The (11-20) surface of PKU-5 (Al4B6O15) (ending in O over B, from the bulk band edges) was studied in DFT (r2SCAN), where its electron affinity equals 1.87 eV. Within DFT (r2SCAN), the (102) surface of PrZnSbO [P4/nmm] (ending in ZnO over Sb, from the bulk band edges) (remark: 4f levels left out) is found to have an electron affinity of 3.40 eV. Within DFT (r2SCAN), a (110) slab of orthorhombic Zn2SnGeN4 [Pmn2_1] (GeN-terminated, with ZnN beneath, from the bulk band edges) is found to have an electron affinity of 4.61 eV. Within hybrid DFT (HSE06), the (11-20) surface of CuSiAsS [R3m] (ending in CuSiAsS over CuSiAsS, from the bulk band edges) is found to have an electron affinity of 4.14 eV. A (101) slab of tetragonal AgCd2InSe4 [I-42m] (terminated by a half-occupied layer of Ag, with Se beneath, from the bulk band edges) was studied in r2SCAN+rVV10, where its electron affinity equals 5.11 eV. A (01-18) slab of rhombohedral InGaAsP [R3m] (GaAs-terminated, with InP beneath, from the bulk band edges) was studied in r2SCAN+rVV10, where its electron affinity equals 4.62 eV. Within hybrid DFT (HSE06), a (010) slab of monoclinic gadolinium titanate (Gd2Ti2O7) [C2/m] (Gd-terminated, with 2 O beneath, from the bulk band edges) is found to have an electron affinity of 0.78 eV. A (010) slab of orthorhombic Cu2GeTeS2 [Imm2] (Cu-terminated, with S beneath, from the bulk band edges) was studied in DFT (r2SCAN), where its electron affinity equals 4.23 eV. A (0001) slab of rhombohedral neptunyl difluoride (NpO2F2) [R-3m] (O-terminated, with NpF2 beneath, from the bulk band edges) was studied in r2SCAN+rVV10, where its electron affinity equals 7.16 eV. Within r2SCAN+U, a (110) slab of monoclinic iron(II) hydroxychloride (Fe2(OH)3Cl) [C2/m] (terminated by a half-occupied layer of Fe, with H beneath, from the bulk band edges) is found to have an electron affinity of 2.34 eV. A (211) slab of cubic Ag3Sn2Ge3P6 [I-43m] (Ag-terminated, with 2 Sn beneath, from the bulk band edges) was studied in DFT (r2SCAN), where its electron affinity equals 4.72 eV. Within DFT (r2SCAN), a (001) slab of tetragonal CdZnGe2P4 [I-4] (terminated by a half-occupied layer of P, with CdGe beneath, from the bulk band edges) is found to have an electron affinity of 4.17 eV.